Computed values

r²SCAN gives C40 niobium disilicide (P6222) a ρ of 5.67 g cm⁻³, a cohesive energy of 5.79 eV atom⁻¹ and a DOS(E_F) of 0.34 per eV per atom. Experimentally, it has a density of 5.66 g/cm³ (C40).
r²SCAN predicts that CsCd4As3 (P4/mmm) has a ρ of 5.97 g cm⁻³, an E_hull (compound itself excluded from the hull) of -14 meV atom⁻¹ and a cohesive energy of 2.06 eV atom⁻¹.
r²SCAN predicts that Nb7RhGa24 (P4/mmm) has a ρ of 8.07 g cm⁻³, an E_hull (compound itself excluded from the hull) of 50 meV atom⁻¹, a cohesive energy of 4.02 eV atom⁻¹ and a DOS(E_F) of 0.25 per eV per atom.
r2SCAN+rVV10 gives Hg4Te3Se (P-43m) a ρ of 7.89 g cm⁻³, an E_hull (compound itself excluded from the hull) of 15 meV atom⁻¹, a cohesive energy of 1.82 eV atom⁻¹ and a DOS(E_F) of 0.01 per eV per atom.
r²SCAN predicts that Mo27N (I4/mmm) (no spin) has a ρ of 10.06 g cm⁻³, a cohesive energy of 5.58 eV atom⁻¹ and a DOS(E_F) of 0.692 per eV per atom.
r²SCAN gives Zr5BN4 (Cmcm) a ρ of 7.01 g cm⁻³, an E_hull (compound itself excluded from the hull) of 36 meV atom⁻¹, a cohesive energy of 7.08 eV atom⁻¹ and a DOS(E_F) of 0.29 per eV per atom.
r²SCAN gives CsBe4(BO3)3 (Pnma) a ρ of 3.17 g cm⁻³, an E_hull (compound itself excluded from the hull) of -5 meV atom⁻¹ and a cohesive energy of 6.31 eV atom⁻¹. As measured, it has a density of 3.176 g/cm³ (calculated from X-ray cell, X-ray diffraction).
r²SCAN predicts that Cu2Al2TeSe3 (C2) has a ρ of 4.93 g cm⁻³, an E_hull (compound itself excluded from the hull) of 16 meV atom⁻¹ and a cohesive energy of 3.76 eV atom⁻¹.
r²SCAN gives Y3Co2Al9 (Immm) a ρ of 4.18 g cm⁻³, an E_hull (compound itself excluded from the hull) of 83 meV atom⁻¹, a cohesive energy of 4.34 eV atom⁻¹ and a DOS(E_F) of 0.24 per eV per atom.
r2SCAN+rVV10 gives GdAg3Te3 (R-3) a ρ of 7.52 g cm⁻³, an E_hull (compound itself excluded from the hull) of 1 meV atom⁻¹ and a cohesive energy of 3.68 eV atom⁻¹.
r²SCAN predicts that Rb6SeI4 (R-3c) has a ρ of 3.38 g cm⁻³, an E_hull (compound itself excluded from the hull) of 49 meV atom⁻¹ and a cohesive energy of 2.65 eV atom⁻¹.
r²SCAN gives wurtzite cobalt(II) oxide a ρ of 5.40 g cm⁻³ and a cohesive energy of 4.89 eV atom⁻¹. When CoO (Fm-3m) is measured, the cohesive energy is 937 kJ/mol, or 4.86 eV per atom (heats of formation). When CoO (phase not stated) is measured, the density is 6.45 g/cm³ (cubic).
r2SCAN+rVV10 gives SrGeSe2 (P21/c) a ρ of 4.81 g cm⁻³, an E_hull (compound itself excluded from the hull) of 48 meV atom⁻¹ and a cohesive energy of 4.14 eV atom⁻¹.
r2SCAN+rVV10 predicts that MgHg3S4 (P-43m) has a ρ of 6.32 g cm⁻³, an E_hull (compound itself excluded from the hull) of 54 meV atom⁻¹ and a cohesive energy of 2.60 eV atom⁻¹.
r2SCAN+rVV10 gives Ag6HfF12 (R-3) a ρ of 6.15 g cm⁻³, an E_hull (compound itself excluded from the hull) of 50 meV atom⁻¹, a cohesive energy of 3.88 eV atom⁻¹ and a DOS(E_F) of 0.43 per eV per atom.
r²SCAN predicts that Ti4AlBi2 (I4/mcm) has a ρ of 7.40 g cm⁻³, an E_hull (compound itself excluded from the hull) of -15 meV atom⁻¹, a cohesive energy of 4.17 eV atom⁻¹ and a DOS(E_F) of 0.52 per eV per atom.
HSE06 gives Y5CuTe4 (I4/m) a ρ of 6.01 g cm⁻³ and an E_hull (compound itself excluded from the hull) of 32 meV atom⁻¹.
r²SCAN gives CuAu-I ordered InGaAs2 (P-4m2) a ρ of 5.44 g cm⁻³, an E_hull (compound itself excluded from the hull) of 24 meV atom⁻¹ and a cohesive energy of 3.14 eV atom⁻¹.
r²SCAN predicts that SrLa2O4 (Fd-3m) has a ρ of 5.19 g cm⁻³, an E_hull (compound itself excluded from the hull) of 72 meV atom⁻¹ and a cohesive energy of 6.41 eV atom⁻¹.
r²SCAN predicts that Sr2MnGe2OS6 (P-421m) has a ρ of 3.43 g cm⁻³, an E_hull (compound itself excluded from the hull) of -34 meV atom⁻¹ and a cohesive energy of 4.40 eV atom⁻¹. Experimentally, Sr2MnGe2OS6 (P-421m) has a density of 3.45 g/cm³ (tetragonal, X-ray density).
r2SCAN+rVV10 gives La2Ni2I (C2/m) a ρ of 6.70 g cm⁻³, an E_hull (compound itself excluded from the hull) of -64 meV atom⁻¹, a cohesive energy of 4.72 eV atom⁻¹ and a DOS(E_F) of 0.57 per eV per atom.
r²SCAN predicts that trinickel boride (Pnma) (spin-unpolarized) has a ρ of 8.48 g cm⁻³, a cohesive energy of 5.28 eV atom⁻¹ and a DOS(E_F) of 0.65 per eV per atom. As measured, Ni3B (Pnma) has a density of 8.17 g/cm³ (298 K).
r²SCAN gives SmNbSi (P4/nmm) a ρ of 6.92 g cm⁻³, an E_hull (compound itself excluded from the hull) of -30 meV atom⁻¹ and a DOS(E_F) of 0.36 per eV per atom.
r²SCAN gives Ba2YTi3O8 (P4/mmm) a ρ of 5.88 g cm⁻³, an E_hull (compound itself excluded from the hull) of 27 meV atom⁻¹, a cohesive energy of 6.52 eV atom⁻¹ and a DOS(E_F) of 0.28 per eV per atom.
r²SCAN gives Pr24Mg7Ga (P4/mmm) (spin-unpolarized) a ρ of 5.85 g cm⁻³ and a DOS(E_F) of 1.068 per eV per atom.
r²SCAN gives Hf3Nb2Ga3 (P63/mcm) a ρ of 10.52 g cm⁻³, an E_hull (compound itself excluded from the hull) of -60 meV atom⁻¹, a cohesive energy of 5.59 eV atom⁻¹ and a DOS(E_F) of 0.36 per eV per atom.
r²SCAN gives Mn6FeZnN2 (P4/mmm) a ρ of 6.55 g cm⁻³, an E_hull (compound itself excluded from the hull) of 41 meV atom⁻¹, a cohesive energy of 3.81 eV atom⁻¹ and a DOS(E_F) of 0.41 per eV per atom.
r²SCAN predicts that TaVB3 (Cmcm) has a ρ of 9.64 g cm⁻³, an E_hull (compound itself excluded from the hull) of 19 meV atom⁻¹, a cohesive energy of 7.05 eV atom⁻¹ and a DOS(E_F) of 0.35 per eV per atom.
vdW-DF-cx predicts that Hf8PTe7Se32 (C2/m) has a ρ of 6.60 g cm⁻³, an E_hull (compound itself excluded from the hull) of 56 meV atom⁻¹ and a DOS(E_F) of 0.19 per eV per atom.
r2SCAN+rVV10 predicts that Pb2Sb2Te5 (P-3m1) has a ρ of 7.17 g cm⁻³, an E_hull (compound itself excluded from the hull) of 10 meV atom⁻¹ and a cohesive energy of 2.98 eV atom⁻¹.
r²SCAN predicts that Zr6PdPb2 (P-62m) has a ρ of 8.70 g cm⁻³, an E_hull (compound itself excluded from the hull) of 9 meV atom⁻¹, a cohesive energy of 5.24 eV atom⁻¹ and a DOS(E_F) of 0.78 per eV per atom.
r²SCAN predicts that Ti2VRh5 (Pbam) has a ρ of 9.75 g cm⁻³, an E_hull (compound itself excluded from the hull) of -8 meV atom⁻¹, a cohesive energy of 5.85 eV atom⁻¹ and a DOS(E_F) of 0.53 per eV per atom.